* EuBi2S4 (space group Pnma): PBE+U formation energy -1.16 eV/atom